{"formula": "ZnFe2HfO6", "sg": "R3", "xc": "PET-OMat-S (machine-learned potential)", "bulk modulus B [GPa]": 170}
{"formula": "Sc2Ru3Cu3C2", "sg": "Pmmm", "xc": "PET-MAD-S 1.6 (machine-learned potential)", "remark": "without LO-TO splitting", "highest-frequency Γ mode without LO–TO splitting [cm⁻¹]": 667}